| formula | case | theory | remark | result |
|---|---|---|---|---|
| single gas-phase pair of neutral N and Pt atoms | lowest electronic state found, classical scattering by the repulsive part of the potential, by centre-of-mass energy | scalar-relativistic r2SCAN | not checked against measurements | momentum-transfer cross section (at 100 eV) 2.70 Å²; momentum-transfer cross section (at 300 eV) 1.70 Å²; momentum-transfer cross section (at 1000 eV) 0.894 Å²; momentum-transfer cross section (at 3000 eV) 0.428 Å² |
| single gas-phase pair of neutral Rh and Pt atoms | lowest electronic state found, classical scattering by the repulsive part of the potential, by centre-of-mass energy | scalar-relativistic r2SCAN | not checked against measurements | momentum-transfer cross section (at 100 eV) 5.07 Å²; momentum-transfer cross section (at 300 eV) 3.40 Å²; momentum-transfer cross section (at 1000 eV) 2.03 Å²; momentum-transfer cross section (at 3000 eV) 1.15 Å² |
| an isolated pair of neutral Cd and Lu atoms | lowest electronic state found, classical scattering by the repulsive part of the potential, by centre-of-mass energy | scalar-relativistic r2SCAN | not checked against measurements | momentum-transfer cross section (at 100 eV) 5.23 Å²; momentum-transfer cross section (at 300 eV) 3.35 Å²; momentum-transfer cross section (at 1000 eV) 1.96 Å²; momentum-transfer cross section (at 3000 eV) 1.11 Å² |
| single gas-phase pair of neutral C and I atoms | lowest electronic state found, classical scattering by the repulsive part of the potential, by centre-of-mass energy | scalar-relativistic ωB97M-V | not checked against measurements | momentum-transfer cross section (at 100 eV) 3.09 Å²; momentum-transfer cross section (at 300 eV) 1.72 Å²; momentum-transfer cross section (at 1000 eV) 0.804 Å²; momentum-transfer cross section (at 3000 eV) 0.345 Å² |
| an isolated pair of neutral He and Xe atoms | lowest electronic state found, classical scattering by the repulsive part of the potential, by centre-of-mass energy | scalar-relativistic PBE0 | the same calculation in r2SCAN missed its lab check on noble gases' repulsion below 80 eV | momentum-transfer cross section (at 100 eV) 2.05 Å²; momentum-transfer cross section (at 300 eV) 1.00 Å²; momentum-transfer cross section (at 1000 eV) 0.388 Å²; momentum-transfer cross section (at 3000 eV) 0.144 Å² |
| single gas-phase pair of neutral Br and Bi atoms | lowest electronic state found, classical scattering by the repulsive part of the potential, by centre-of-mass energy | scalar-relativistic Hartree-Fock | not checked against measurements | momentum-transfer cross section (at 100 eV) 5.60 Å²; momentum-transfer cross section (at 300 eV) 3.52 Å²; momentum-transfer cross section (at 1000 eV) 1.99 Å²; momentum-transfer cross section (at 3000 eV) 1.08 Å² |
| single gas-phase pair of neutral Tc and Cd atoms | lowest electronic state found, classical scattering by the repulsive part of the potential, by centre-of-mass energy | scalar-relativistic MP2 | not checked against measurements | momentum-transfer cross section (at 100 eV) 5.08 Å²; momentum-transfer cross section (at 300 eV) 3.20 Å²; momentum-transfer cross section (at 1000 eV) 1.84 Å²; momentum-transfer cross section (at 3000 eV) 1.01 Å² |
| an isolated pair of neutral N and Ne atoms | lowest electronic state found, classical scattering by the repulsive part of the potential, by centre-of-mass energy | scalar-relativistic LDA | not checked against measurements | momentum-transfer cross section (at 100 eV) 1.41 Å²; momentum-transfer cross section (at 300 eV) 0.761 Å²; momentum-transfer cross section (at 1000 eV) 0.321 Å²; momentum-transfer cross section (at 3000 eV) 0.111 Å² |
| single gas-phase pair of neutral H and Ta atoms | lowest electronic state found, classical scattering by the repulsive part of the potential, by centre-of-mass energy | scalar-relativistic r2SCAN | not checked against measurements | momentum-transfer cross section (at 100 eV) 1.18 Å²; momentum-transfer cross section (at 300 eV) 0.575 Å²; momentum-transfer cross section (at 1000 eV) 0.223 Å²; momentum-transfer cross section (at 3000 eV) 0.0827 Å² |
| an isolated pair of neutral O and Te atoms | lowest electronic state found, classical scattering by the repulsive part of the potential, by centre-of-mass energy | scalar-relativistic r2SCAN | not checked against measurements | momentum-transfer cross section (at 100 eV) 3.15 Å²; momentum-transfer cross section (at 300 eV) 1.87 Å²; momentum-transfer cross section (at 1000 eV) 0.912 Å²; momentum-transfer cross section (at 3000 eV) 0.416 Å² |
| single gas-phase pair of neutral B and Ge atoms | lowest electronic state found, classical scattering by the repulsive part of the potential, by centre-of-mass energy | scalar-relativistic r2SCAN | not checked against measurements | momentum-transfer cross section (at 100 eV) 2.06 Å²; momentum-transfer cross section (at 300 eV) 1.10 Å²; momentum-transfer cross section (at 1000 eV) 0.501 Å²; momentum-transfer cross section (at 3000 eV) 0.199 Å² |
| single gas-phase pair of neutral Cl and Mo atoms | lowest electronic state found, classical scattering by the repulsive part of the potential, by centre-of-mass energy | scalar-relativistic PBE0 | not checked against measurements | momentum-transfer cross section (at 100 eV) 3.93 Å²; momentum-transfer cross section (at 300 eV) 2.40 Å²; momentum-transfer cross section (at 1000 eV) 1.22 Å²; momentum-transfer cross section (at 3000 eV) 0.587 Å² |
| single gas-phase pair of neutral Cs and Tl atoms | lowest electronic state found, classical scattering by the repulsive part of the potential, by centre-of-mass energy | scalar-relativistic Hartree-Fock | not checked against measurements | momentum-transfer cross section (at 100 eV) 6.45 Å²; momentum-transfer cross section (at 300 eV) 4.11 Å²; momentum-transfer cross section (at 1000 eV) 2.39 Å²; momentum-transfer cross section (at 3000 eV) 1.32 Å² |
| single gas-phase pair of neutral Nb and Ta atoms | lowest electronic state found, classical scattering by the repulsive part of the potential, by centre-of-mass energy | scalar-relativistic PBE0 | not checked against measurements | momentum-transfer cross section (at 100 eV) 4.66 Å²; momentum-transfer cross section (at 300 eV) 3.16 Å²; momentum-transfer cross section (at 1000 eV) 1.87 Å²; momentum-transfer cross section (at 3000 eV) 1.05 Å² |
| single gas-phase pair of neutral Ag and In atoms | lowest electronic state found, classical scattering by the repulsive part of the potential, by centre-of-mass energy | scalar-relativistic CCSD(T) | not checked against measurements | momentum-transfer cross section (at 100 eV) 5.41 Å²; momentum-transfer cross section (at 300 eV) 3.50 Å² |
| single gas-phase pair of neutral Si and Sn atoms | lowest electronic state found, classical scattering by the repulsive part of the potential, by centre-of-mass energy | scalar-relativistic r2SCAN | not checked against measurements; the basis may hold a barely bound electron too tightly | momentum-transfer cross section (at 3000 eV) 0.584 Å² |
| single gas-phase pair of neutral Ge and Sn atoms | lowest electronic state found, classical scattering by the repulsive part of the potential, by centre-of-mass energy | scalar-relativistic Hartree-Fock | not checked against measurements | momentum-transfer cross section (at 100 eV) 4.56 Å²; momentum-transfer cross section (at 300 eV) 2.93 Å²; momentum-transfer cross section (at 1000 eV) 1.64 Å²; momentum-transfer cross section (at 3000 eV) 0.857 Å² |
| an isolated pair of neutral Y and Sb atoms | lowest electronic state found, classical scattering by the repulsive part of the potential, by centre-of-mass energy | scalar-relativistic CCSD(T) | not checked against measurements; less sure, as one determinant describes the pair poorly | momentum-transfer cross section (at 100 eV) 5.57 Å²; momentum-transfer cross section (at 300 eV) 3.41 Å²; momentum-transfer cross section (at 1000 eV) 1.87 Å²; momentum-transfer cross section (at 3000 eV) 0.994 Å² |
| single gas-phase pair of neutral F and Ga atoms | lowest electronic state found, classical scattering by the repulsive part of the potential, by centre-of-mass energy | scalar-relativistic CCSD(T) | not checked against measurements | momentum-transfer cross section (at 100 eV) 2.50 Å²; momentum-transfer cross section (at 300 eV) 1.46 Å²; momentum-transfer cross section (at 1000 eV) 0.688 Å²; momentum-transfer cross section (at 3000 eV) 0.314 Å² |
| single gas-phase pair of neutral Be and Cs atoms | lowest electronic state found, classical scattering by the repulsive part of the potential, by centre-of-mass energy | scalar-relativistic ωB97M-V | not checked against measurements | momentum-transfer cross section (at 100 eV) 2.94 Å²; momentum-transfer cross section (at 300 eV) 1.50 Å²; momentum-transfer cross section (at 1000 eV) 0.646 Å²; momentum-transfer cross section (at 3000 eV) 0.261 Å² |
| single gas-phase pair of neutral N and Mg atoms | lowest electronic state found, classical scattering by the repulsive part of the potential, by centre-of-mass energy | scalar-relativistic CCSD(T) | not checked against measurements; less sure, as one determinant describes the pair poorly | momentum-transfer cross section (at 100 eV) 1.75 Å²; momentum-transfer cross section (at 300 eV) 0.879 Å²; momentum-transfer cross section (at 1000 eV) 0.373 Å²; momentum-transfer cross section (at 3000 eV) 0.135 Å² |
| single gas-phase pair of neutral Li and Ti atoms | lowest electronic state found, classical scattering by the repulsive part of the potential, by centre-of-mass energy | scalar-relativistic LDA | not checked against measurements | momentum-transfer cross section (at 100 eV) 1.57 Å²; momentum-transfer cross section (at 300 eV) 0.743 Å²; momentum-transfer cross section (at 1000 eV) 0.292 Å²; momentum-transfer cross section (at 3000 eV) 0.103 Å² |
| single gas-phase pair of neutral Co and As atoms | lowest electronic state found, classical scattering by the repulsive part of the potential, by centre-of-mass energy | scalar-relativistic PBE0 | not checked against measurements | momentum-transfer cross section (at 100 eV) 3.59 Å²; momentum-transfer cross section (at 300 eV) 2.29 Å²; momentum-transfer cross section (at 1000 eV) 1.23 Å²; momentum-transfer cross section (at 3000 eV) 0.618 Å² |
| single gas-phase pair of neutral H and Ag atoms | lowest electronic state found, classical scattering by the repulsive part of the potential, by centre-of-mass energy | scalar-relativistic LDA | not checked against measurements | momentum-transfer cross section (at 100 eV) 1.02 Å²; momentum-transfer cross section (at 300 eV) 0.512 Å²; momentum-transfer cross section (at 1000 eV) 0.188 Å²; momentum-transfer cross section (at 3000 eV) 0.0600 Å² |
| single gas-phase pair of neutral Cu and Ag atoms | lowest electronic state found, classical scattering by the repulsive part of the potential, by centre-of-mass energy | scalar-relativistic LDA | not checked against measurements | momentum-transfer cross section (at 100 eV) 4.20 Å²; momentum-transfer cross section (at 300 eV) 2.65 Å²; momentum-transfer cross section (at 1000 eV) 1.44 Å²; momentum-transfer cross section (at 3000 eV) 0.786 Å² |
| single gas-phase pair of neutral Ne and Cd atoms | lowest electronic state found, classical scattering by the repulsive part of the potential, by centre-of-mass energy | scalar-relativistic Hartree-Fock | not checked against measurements | momentum-transfer cross section (at 100 eV) 3.46 Å²; momentum-transfer cross section (at 300 eV) 1.99 Å²; momentum-transfer cross section (at 1000 eV) 0.980 Å²; momentum-transfer cross section (at 3000 eV) 0.459 Å² |
| single gas-phase pair of neutral Ar and W atoms | lowest electronic state found, classical scattering by the repulsive part of the potential, by centre-of-mass energy | scalar-relativistic ωB97M-V | not checked against measurements | momentum-transfer cross section (at 100 eV) 4.31 Å²; momentum-transfer cross section (at 300 eV) 2.63 Å²; momentum-transfer cross section (at 1000 eV) 1.41 Å²; momentum-transfer cross section (at 3000 eV) 0.726 Å² |
| single gas-phase pair of neutral Ca and Pt atoms | lowest electronic state found, classical scattering by the repulsive part of the potential, by centre-of-mass energy | scalar-relativistic PBE0 | not checked against measurements | momentum-transfer cross section (at 100 eV) 4.19 Å²; momentum-transfer cross section (at 300 eV) 2.69 Å²; momentum-transfer cross section (at 1000 eV) 1.52 Å²; momentum-transfer cross section (at 3000 eV) 0.801 Å² |
| single gas-phase pair of neutral N and Tc atoms | lowest electronic state found, classical scattering by the repulsive part of the potential, by centre-of-mass energy | scalar-relativistic MP2 | not checked against measurements | momentum-transfer cross section (at 100 eV) 2.38 Å²; momentum-transfer cross section (at 300 eV) 1.50 Å²; momentum-transfer cross section (at 1000 eV) 0.745 Å² |
| single gas-phase pair of neutral Fe and Cd atoms | lowest electronic state found, classical scattering by the repulsive part of the potential, by centre-of-mass energy | scalar-relativistic PBE0 | not checked against measurements | momentum-transfer cross section (at 100 eV) 4.32 Å²; momentum-transfer cross section (at 300 eV) 2.62 Å²; momentum-transfer cross section (at 1000 eV) 1.41 Å²; momentum-transfer cross section (at 3000 eV) 0.763 Å² |
| an isolated pair of neutral Ar and I atoms | lowest electronic state found, classical scattering by the repulsive part of the potential, by centre-of-mass energy | scalar-relativistic r2SCAN | not checked against measurements | momentum-transfer cross section (at 100 eV) 4.96 Å²; momentum-transfer cross section (at 300 eV) 2.91 Å²; momentum-transfer cross section (at 1000 eV) 1.43 Å²; momentum-transfer cross section (at 3000 eV) 0.693 Å² |
| single gas-phase pair of neutral Ir and Hg atoms | lowest electronic state found, classical scattering by the repulsive part of the potential, by centre-of-mass energy | scalar-relativistic Hartree-Fock | not checked against measurements | momentum-transfer cross section (at 100 eV) 6.00 Å²; momentum-transfer cross section (at 300 eV) 3.91 Å²; momentum-transfer cross section (at 1000 eV) 2.31 Å²; momentum-transfer cross section (at 3000 eV) 1.35 Å² |